DFT results

DFT-PBEsol gives orthorhombic ScTaN₂O (Pmc2₁) (using the YTaN₂O cell parameters) (remark: without LO-TO splitting) a highest optical phonon frequency at Γ of 923 1/cm. PET-OMat-S (machine-learned potential) predicts that Ti2Ge (P63/mmc) (remark: without LO-TO splitting) has a highest optical phonon frequency at Γ of 297 1/cm. DFT-PBEsol gives rhombohedral MgAl₂GeO₆ (R3) (remark: without LO-TO splitting) a highest optical phonon frequency at Γ of 715 1/cm. DFT-r2SCAN gives cubic RuCo₂Ga (Fm3̄m) (remark: without LO-TO splitting) a highest optical phonon frequency at Γ of 242 1/cm. DFT-PBEsol predicts that trigonal GeSi₁₀C (P3m1) (ε_biax = -0.75% in the (112̄0) plane) (remark: without LO-TO splitting) has a highest optical phonon frequency at Γ of 726 1/cm. DFT-HSE06 gives monoclinic Cd₄MgZnSe₅Te (Cm) (remark: without LO-TO splitting) a highest optical phonon frequency at Γ of 291 1/cm. DFT-PBEsol predicts that rhombohedral Be₃ZnS₃Se (R3m) (remark: without LO-TO splitting) has a highest optical phonon frequency at Γ of 615 1/cm. DFT-HSE06 predicts that orthorhombic WAlO₄ (Cmmm) (ε_biax = +1% in the (001) plane) (remark: without LO-TO splitting) has a highest optical phonon frequency at Γ of 880 1/cm. MACE-MPA-0 (machine-learned potential) predicts that tetragonal YSc₂InN₄ (P4/mmm) (+2% (001) biaxial strain, out-of-plane dimension fixed) (remark: without LO-TO splitting) has a highest optical phonon frequency at Γ of 478 1/cm. WC gives KLiTe (P-6m2) (remark: without LO-TO splitting) a highest optical phonon frequency at Γ of 371 1/cm. DFT-r2SCAN gives rhombohedral Ca₂AlTaO₆ (R3̄) (remark: without LO-TO splitting) a highest optical phonon frequency at Γ of 869 1/cm. SevenNet-0 (machine-learned potential) predicts that monoclinic ordered HgS₀.₈Se₀.₂ (Cm) (remark: without LO-TO splitting) has a highest optical phonon frequency at Γ of 262 1/cm.